Simulation summary

Q: What does WC give for HfTiGe2 (space group Pmmn)?
A: The density of states within about 0.4 eV of the Fermi level is 0.476 states/eV per atom.

Task: estimate the LDA result for MgZn (space group P63/mmc).
Answer: density of states within about 0.4 eV of the Fermi level 0.314 states/eV per atom

Task: estimate the LDA result for Al4C5Zr2 (space group R-3m).
Answer: density of states within about 0.4 eV of the Fermi level 0.168 states/eV per atom

Task: estimate the r2SCAN result for Ge6Si5Zr (space group P3m1) (remark: doubtful).
Answer: density of states within about 0.4 eV of the Fermi level 0.149 states/eV per atom

Task: estimate the LDA result for Co11Rh (space group Pmm2) (external pressure of 10 GPa).
Answer: density of states within about 0.4 eV of the Fermi level 1.307 states/eV per atom, spin polarisation near the Fermi level -2.48 % and largest spin moment on one atom 1.576 μB

Task: estimate the PBEsol result for Ba3O7RhSb (space group I4mm) (remark: doubtful).
Answer: density of states within about 0.4 eV of the Fermi level 0.247 states/eV per atom

Q: What does PBEsol give for La3Ni4Si4 (space group Immm)?
A: The density of states within about 0.4 eV of the Fermi level is 0.796 states/eV per atom.

Task: estimate the r2SCAN+D3(BJ) result for Mo3S8Ta (space group P-6m2) (-0.5% isotropic strain within the (0001) plane).
Answer: density of states within about 0.4 eV of the Fermi level 0.164 states/eV per atom, energy relative to the unstrained cell 0.785 meV/atom and mean in-plane stress, positive in tension -1.444 GPa